Calculated properties

| Compound | Case | Functional | Remark | d_min(Cl-Mo) [Å] | Minimum Cl-Cl internuclear distance [Å] | QTAIM (Bader) atomic charge of the Cl solute [e] | Dilation normal to the GB plane relative to the clean GB [Å] |
|---|---|---|---|---|---|---|---|
| Cl at the Σ7 (321)[-111] symmetric tilt grain boundary in bcc Mo | interstitial, 5.38 solute atoms per nm² | r2SCAN meta-GGA | the solute changed the boundary's structure | 2.49 | 2.73 | -0.78 | 0.72 |